First-principles data

| Formula | Symmetry | Case | Theory | Remark | Result |
|---|---|---|---|---|---|
| gaseous LaCl2(OMe) | - | name: dichloro(methoxo)lanthanum | ωB97M-V//ωB97X-D3(BJ) | - | change in the cation's energy on relaxing from the neutral's geometry -0.79 eV; change in the anion's energy on relaxing from the neutral's geometry -0.07 eV |
| *SiCl₃N(C(CH₃)(NCH₃))(CH₃) → *SiCl₂N(C(CH₃)(NCH₃))(CH₃) + *Cl on δ-Ni₂Si(100) (Ni-term., b < a < c) | - | - | harmonic transition-state theory on optB88-vdW//rev-vdW-DF2 | the same calculation in rev-vdW-DF2 missed its lab check on barriers; DFT didn't follow the whole path | log10 of the backward rate constant in s⁻¹ (300 °C, per site at unit coverages) -3.5; log10 of the reaction probability per collision from the gas (300 °C) 0.0 |
| reaction Al(OH₂)(g) → Al(g) + H₂O(g) | - | - | ωB97M-V//ωB97X-D3(BJ) | not checked against measurements; a structure keeps a stray imaginary mode; the neutral has a lower form | bond dissociation energy at 0 K 0.31 eV |
| a-InGaZnO (In:Ga:Zn = 1:2:1) | - | O atom (bonded to 2 Ga and 1 Zn; 2.87 Å from the defect) at an O vacancy holding one H (charge -1; as H on metal; the missing O was bonded to 1 In, 2 Ga and 1 Zn; nearest metals Zn at 1.8 Å, In at 2.2 Å, Ga at 2.4 Å, Ga at 3.1 Å and Zn at 3.4 Å) | HSE06 on r²SCAN geometries | such values missed their lab check; a learned potential made the glass; it may ionize in a larger cell; metals trap two of the electrons, and in HSE06 such forms are almost never as stable as charge +1 | quadrupole coupling C_Q of ¹⁷O 5.61 MHz |
| indium gallium zinc oxide | #160 | substitutional nitrogen impurity at the oxygen site, ordered model, (3 Ga + 1 Zn)-coordinated O site, charge -1, no free-carrier scattering, 1e20 defects/cm³ | HSE06 (partly with r²SCAN force constants) + T-matrix and Boltzmann transport | the same calculation in r2SCAN missed its lab check on dopants that give free carriers; the defect's scattering is probably a little low; the real, disordered material conducts heat much less well | lattice thermal conductivity at 300 K (perpendicular to c) 27.2 W/(m K); lattice thermal conductivity at 300 K (along c) 18.8 W/(m K) |
| free pair of neutral rhodium and rhenium atoms | - | lowest electronic state found, head-on collision, by centre-of-mass energy | scalar-relativistic LDA | not checked against measurements | distance of closest approach (at 300 eV) 0.948 Å; distance of closest approach (at 1000 eV) 0.723 Å; distance of closest approach (at 3000 eV) 0.533 Å |
| Cu(111) (clean surface) | - | surface Cu atom (bonded to 9 Cu, and to Al of the adsorbate; level with the adsorbate-free surface's top heavy atom; one of 2 alike) beside intact adsorbed AlMe3, coverage 1.14 per nm² | PBEsol ΔSCF on r²SCAN+rVV10 geometries | its lab check passed, but had no case like this | core-level Cu 2p3/2 binding energy (from the Fermi level, calibrated to one measured line) 932.73 eV; core-level Cu 2p3/2 binding-energy shift (relative to the substrate's own line) -0.08 eV |
| Ta adatom on the mixed Si/Ta-terminated Ta₂Si(101) surface (CuAl₂ structure) | - | ideal cut, lowest-energy termination | RPBE | the same calculation in r2SCAN missed its lab check on pure metals' adatoms; its lowest form is Ta on Si's site plus Si adatom; this ideal face wouldn't be stable in equilibrium | migration barrier (along [-1-11]) 1.49 eV; activation energy of diffusion, formation plus migration (along [-1-11], stoichiometric crystal at 300 °C) 1.77 eV; migration barrier counted from the lowest metastable state on its path (along [-1-11]) 1.28 eV |
| wurtzite-type Al₀.₆₇Sc₀.₃₃N with indium substituted on 12.5% of the cation sites | - | stress-free, one quasi-random Al26Sc16In6N48 cell | DFT (LDA) | the same calculation in r2SCAN+rVV10 missed its lab check | optical permittivity perpendicular to c 5.63; optical permittivity along c 5.96 |
| tetragonal (P42/nmc) ZrO2 with Ti on 37.5% of the cation sites | - | stress-free, one quasi-random Zr20Ti12O64 cell | DFT (LDA) | not checked against measurements; the tetragonal cell is distorted, and is tetragonal only on average | mean optical permittivity 6.15 |
| bare Mo(110) | - | band of the in-plane vibration of H bonded to three Mo (mixed with the up-and-down vibration of H bonded to three Mo; the higher in wavenumber of 2 such; one mode per cell) at the reacting site before the step Br* + H* → HBr (earlier: HBr dissociates at a bond to H), 1.1 nm² cell | DFT-PBEsol | such values missed their lab check in r2SCAN+rVV10 | harmonic wavenumber 862 cm-1 |
| amorphous In2O3 | - | In atom (neighbours O at 2.09, 2.13, 2.15, 2.19, 2.24 and 2.47 Å; nearest metal In at 3.27 Å; 5.08 Å from the defect) at an O vacancy (charge +1; the missing O was bonded to 4 In; nearest metals In at 2.0 Å, In at 2.3 Å, In at 2.4 Å, In at 2.8 Å and In at 4.0 Å) | DFT-r2SCAN | a learned potential made the glass; it may ionize in a larger cell; this form is never the stable one in HSE06 | net s spin on the atom (in its PAW sphere) 0.003 electrons; net p spin on the atom (in its PAW sphere) 0.003 electrons; net d spin on the atom (in its PAW sphere) 0.002 electrons |